Simulation summary

PET-MAD-S 1.6 (machine-learned potential) predicts that LaTeF (P6$_3$/mmc) has an elastic constant C44 of 31.67 GPa, a Poisson's ratio (Hill average) of 0.289, a longitudinal speed of sound in a polycrystal of 4.189 km/s, a transverse speed of sound in a polycrystal of 2.283 km/s and an elastic Debye temperature of 262.3 K.